Simulation summary

Th6Sb3AsP2 (C2/m) | r2SCAN+rVV10 | energy of formation: -1.40 eV/atom
Ag2HgSnI6 (P1) | r2SCAN+rVV10 | energy above hull: 29 meV/atom | cohesive energy: 2.26 eV/atom | density: 5.86 g/cm³ | formation energy with spin-orbit coupling: -0.323 eV/atom
GaAl14Ge (Amm2) | r²SCAN | interband ε2 (3 eV): 5.9 | interband ε2 (5 eV): 1.2
Ca2Au9Ga3 (C222) | r²SCAN | mean Bader charge (Ca): 1.47 e | mean Bader charge (Au): -0.53 e | mean Bader charge (Ga): 0.61 e
Ca2La2Y (P-3m1) | r²SCAN | field gradient Vzz (Ca): -0.45 ×10²¹ V/m² | field gradient's asymmetry (Ca): 0.00 | quadrupole coupling size (Ca): 0.441 MHz | highest NQR line (Ca): 0.095 MHz | field gradient Vzz (La): -1.61 ×10²¹ V/m² | field gradient's asymmetry (La): 0.00
KFePt3O8 (Cm) | r²SCAN | hole mass (along b): 2.1 m_e
RuSbO4 (P2_1/c) | r²SCAN | elastic constant (C44): 137 GPa | elastic constant (C55): 116 GPa | elastic constant (C66): 185 GPa | elastic constant (C15): 42.1 GPa | elastic constant (C25): -30.5 GPa | elastic constant (C35): 54.1 GPa
Nb5Si2Sb (I4/mcm) | r²SCAN | states at Fermi level with spin-orbit coupling: 0.50 per eV per atom
Cu2CrF6 (Pnnm) | r2SCAN+U | magnetisation: 0.20 T | spin polarisation at Fermi level: 100 %
Y2Ge3 (Immm) | r²SCAN | shear modulus: 51.4 GPa | Young's modulus: 127 GPa | Poisson ratio: 0.24 | density: 6.03 g/cm³ | hydrostatic bulk modulus: 78.8 GPa | universal anisotropy index: 0.25
C6H7ClO4S (P2_12_12_1) | r2SCAN+rVV10 | mean Bader basin volume (C): 8.4 Å³ | mean Bader basin volume (H): 5.9 Å³ | mean Bader basin volume (O): 16.4 Å³ | mean Bader basin volume (S): 3.9 Å³ | mean Bader basin volume (Cl): 29.9 Å³
TlAgMgSe2 (Cmme) | HSE | theoretical band gap: 1.84 eV
AuAsTe (P-1) | r2SCAN+rVV10 | elastic constant (C45): 1.9 GPa | elastic constant (C46): 0.3 GPa | elastic constant (C56): 3.0 GPa
NaScS2 (R-3m) | r²SCAN | bulk modulus: 57 GPa
Y2S2BrCl (Pmm2) | r2SCAN+rVV10 | mean electron mass: 0.96 m_e
YRu2RhB (P4/mmm) | r²SCAN | electrons per atom (filled shells, Y 4d): 2.0 | band centre from the Fermi level (filled shells, Y 4d): -2.13 eV | electrons per atom (filled shells, Ru 4d): 7.3 | band centre from the Fermi level (filled shells, Ru 4d): -2.01 eV | electrons per atom (filled shells, Rh 4d): 8.2 | band centre from the Fermi level (filled shells, Rh 4d): -2.60 eV
Rb2CrSnCl6 (C2/m) | HSE | theoretical least direct gap: 2.39 eV | theoretical band gap with spin-orbit coupling: 2.29 eV
MgCu4Zn8 (I4/mmm) | r²SCAN | energy of formation: -0.12 eV/atom
K4Cm2(CO3)3F4 (C2) | r²SCAN | volume: 14.9 Å³/atom
Sc3MgNi8 (R3m) | r²SCAN | resistivity times mean free path along worst axis: 15.6 ×10⁻¹⁶ Ω m²
CaYRh (I4mm) | r2SCAN+rVV10 | absorption of a small sphere in water (400 to 700 nm): 28 μm²/μm³ | absorption of a small sphere in water (700 to 1350 nm): 7.1 μm²/μm³
tantalum trisulfide (C2/m) | r2SCAN+rVV10 | states at the Fermi level per eV per atom of its element (Ta 5d): 0.25 | states at the Fermi level per eV per atom of its element (S 3p): 0.041
LaRhSn5 (P4/mmm) | r²SCAN | volume: 24.8 Å³/atom
CrSbSe4 (C2/m) | r2SCAN+rVV10 | band centre from the Fermi level (filled shells, Se 4p): -2.47 eV